{"compound": "palmierite-type Ba3O8P2", "method": "r²SCAN+rVV10", "theoretical band gap [eV]": 5.96}
{"compound": "GeTe2", "space_group": "P-3m1", "system": "(01-11) surface", "method": "r²SCAN+rVV10", "surface energy [J/m²]": 0.35}